DFT results

Ge₂Ru₃ [P6̄m2] / r²SCAN+rVV10 (remark: doubtful: the average over energy may be far from the value at the Fermi level itself, and can even change the other way) / near-Fermi-level density of states (DOS, window half-width ≈ 0.2 eV): 1.088 states/eV per atom
Se₈VWZr₂, 2D sheet, in the Zr₂VWS₈ lattice / LDA / near-Fermi-level density of states (DOS, window half-width ≈ 0.2 eV): 0.638 states/eV per atom / DOS spin polarization near E_F: 18.46 %
AlGaSb₂ [Cm], (001) in-plane biaxial strain of +2% / LDA / near-Fermi-level density of states (DOS, window half-width ≈ 0.2 eV): 0.408 states/eV per atom
Cu₃Ni [Cmmm], pressurized to 3 GPa / PBEsol / near-Fermi-level density of states (DOS, window half-width ≈ 0.2 eV): 0.502 states/eV per atom / Fermi-surface average of v_F: 5.528 10⁵ m/s
ZrTiSi2 [Pmmm] / r²SCAN+rVV10 / near-Fermi-level density of states (DOS, window half-width ≈ 0.2 eV): 0.458 states/eV per atom / Fermi-surface average of v_F: 4.955 10⁵ m/s
Fe₃Mn₂ [Fmmm] / PBEsol / near-Fermi-level density of states (DOS, window half-width ≈ 0.2 eV): 1.309 states/eV per atom / DOS spin polarization near E_F: 46.56 % / largest single-site spin moment (m_max): 2.033 μB
Al₂Sn [I4/mmm], in the Al₂Pb lattice / PBE+D3(BJ) (remark: doubtful) / near-Fermi-level density of states (DOS, window half-width ≈ 0.2 eV): 0.474 states/eV per atom
rock-salt ScSb [Fm-3m] / RPBE / near-Fermi-level density of states (DOS, window half-width ≈ 0.2 eV): 0.178 states/eV per atom / Fermi-surface average of v_F: 6.354 10⁵ m/s
HfNi₂Si₂ [I4/mmm], pressurized to 9 GPa / PBE / near-Fermi-level density of states (DOS, window half-width ≈ 0.2 eV): 0.517 states/eV per atom
AlCuTi₂ [P4/mmm] / PBEsol / near-Fermi-level density of states (DOS, window half-width ≈ 0.2 eV): 0.984 states/eV per atom
C₂GePb₅ [R3m] / LAK / near-Fermi-level density of states (DOS, window half-width ≈ 0.2 eV): 0.279 states/eV per atom
NbTe₄W, 2D sheet / r2SCAN (remark: doubtful: the average over energy may be far from the value at the Fermi level itself, and can even change the other way) / near-Fermi-level density of states (DOS, window half-width ≈ 0.2 eV): 0.584 states/eV per atom